{"formula": "palladium indium antimonide Pd9InSb2", "sg": "No. 164", "case": "+2.25% shear deformation between [0001] and [1-100]", "xc": "SevenNet-0 (machine-learned potential)", "remark": "without LO-TO splitting", "highest zone-center phonon frequency [cm⁻¹]": 169}
{"formula": "KRbAg2ZrTe4", "sg": "No. 3", "xc": "DFT-PBEsol", "calculated smallest direct gap [eV]": 1.287}